rhombohedral GaHgO<sub>4</sub>Sc (R3m, No. 160) | LDA (remark: doubtful) | directionally averaged hole effective mass (harmonic mean) 1.439 m₀
trigonal lithium gallium sulfide (LiGaS<sub>2</sub>) (P-3m1, No. 164) | rSCAN | directionally averaged hole effective mass (harmonic mean) 0.537 m₀
trigonal Ge<sub>2</sub>SeSnTe<sub>2</sub> (P3m1, No. 156) | LDA (remark: doubtful) | directionally averaged hole effective mass (harmonic mean) 0.098 m₀
KBi4O6I (P6/mmm) | RPBE | directionally averaged hole effective mass (harmonic mean) 1.535 m₀
beta-lead monoxide (Pbcm, No. 57) | r2SCAN (remark: doubtful) | directionally averaged hole effective mass (harmonic mean) 2.263 m₀
monoclinic AlAs<sub>6</sub>BGa<sub>2</sub>In<sub>2</sub> (Cm, No. 8) | PBEsol (remark: doubtful: the gap is so narrow that the bands may be inverted) | directionally averaged hole effective mass (harmonic mean) 0.061 m₀
Si3Ge3N8 (C2) | PBE+D3(BJ) (remark: doubtful) | directionally averaged hole effective mass (harmonic mean) 1.390 m₀
monoclinic Cd<sub>3</sub>MgO<sub>6</sub>Zn<sub>2</sub> (C2, No. 5) | revPBE+D3(BJ) | directionally averaged hole effective mass (harmonic mean) 0.339 m₀
monoclinic In<sub>6</sub>SSe<sub>5</sub> (Cm, No. 8), 2D slab, 2 ML | PBE+D3 | directionally averaged hole effective mass (harmonic mean) 2.212 m₀
orthorhombic BaO<sub>6</sub>SrZr<sub>2</sub> (Imm2, No. 44) | LDA (remark: doubtful) | directionally averaged hole effective mass (harmonic mean) 2.381 m₀
monoclinic Cd<sub>4</sub>Mg<sub>2</sub>STe<sub>5</sub> (Cm, No. 8) | PBEsol (remark: doubtful: it relaxed to a cell whose proportions differ from the given one's by over 8%) | directionally averaged hole effective mass (harmonic mean) 0.257 m₀ | MgCd<sub>2</sub>S<sub>3</sub>–MgCd<sub>2</sub>Te<sub>3</sub> mixing energy (Imm2 endmembers as reference) 4.023 meV atom⁻¹
monoclinic Br<sub>11</sub>ClCs<sub>4</sub>Pb<sub>4</sub> (Pm, No. 6) | LDA | directionally averaged hole effective mass (harmonic mean) 1.296 m₀ | CsPbBr<sub>3</sub>–CsPbCl<sub>3</sub> mixing energy (Pnma endmembers as reference) 2.332 meV atom⁻¹